Simulation summary

1. monoclinic Mn₅Li₆O₁₂ (space group No. 5): r2SCAN+U enthalpy of formation -2.10 eV per atom